{"compound": "gaseous ZrCp2Cl2⁺", "system": "doublet, cation of: dichlorobis(cyclopentadienyl)zirconium", "method": "ωB97X-D3(BJ)", "angle subtended at Zr by the centres of the cyclopentadienyl rings [°]": 119}